Computed values

We ran r²SCAN, for the best-conducting or the mean polarisation on Nb$_{2}$VSiC [Cmcm, No. 63] and found that its energy of the first plasmon for the polarisation of highest conductivity or averaged over polarisations is 21.30 eV.